DFT results

Calculations on SnGe3Si6 (I-4m2) with GFN1-xTB (tight binding) yield a bulk elastic modulus of 77 GPa.
With PBEsol, we obtain for La$_2$Ru$_3$Co (R$\bar{3}$m, no. 166) a bulk elastic modulus of 150 GPa.